DFT results

bare (110) face of molybdenum, reaction [C5H7O2]* + Mo(NMe2)4 → NMe2* + [C5H7O2]Mo(NMe2)3* (Mo(NMe2)4 = tetrakis(dimethylamido)molybdenum) at a full inhibitor layer of acetylacetone (enol) (bound by Hacac → C5H7O2* + ½ H2; 3.3 per nm²), less one molecule per cell,, 1.54 nm² supercell by r2SCAN+rVV10 (remark: not checked against measurements; the reference layer relaxed to a lower form) → reaction energy to the adsorbed products, relative to the separated reactants 1.46 eV
elementary step cyclo[C(CHCH₂)CH(O)CHCHCHCH]* + O* -> cyclo[C(CHCH)CH(O)CHCHCHCH]* + OH* on the Ru(10-15) surface by rev-vdW-DF2 (remark: not checked against measurements) → ΔE of reaction with adsorbates at infinite separation 0.28 eV
CH₃C(C)O(ads) → CH₃CC(ads) + O(ads) on the Cu(111) surface by rev-vdW-DF2 (remark: not checked against measurements) → ΔE of reaction with adsorbates at infinite separation 0.29 eV
a-SiO₂ (4.1 OH/nm²), reaction O-[C2H6ClSi]* + MoCl5 → O-MoCl4* + [C2H6ClSi]Cl at a full inhibitor layer of dichlorodimethylsilane (bound by SiMe2Cl2 + H* → SiC2H6Cl* + HCl; 2.8 per nm²), less one molecule per cell,, 1.45 nm² supercell by rev-vdW-DF2//r2SCAN+rVV10 (remark: not checked against measurements; one patch of a glass that a learned potential made; the slab has a lower form) → reaction energy to the adsorbed products, relative to the separated reactants 0.29 eV, ΔE_rxn (separated reactants → separated products) 0.05 eV
H-covered Si(001)-2×1, strained by −1.5% in its plane, reaction H* + H* → H2(g) (recombinative desorption; both atoms leave one Si atom) with both atoms from the first of two neighbouring top atoms that aren't dimerised (SiH-H and SiH-H), 2.29 nm² cell by HSE06-D3(BJ)//r2SCAN+rVV10 (remark: not checked against measurements) → energy of reaction to the separated products 1.70 eV, ΔE_rxn (adsorbed products, before desorption) 1.63 eV, product desorption energy 0.07 eV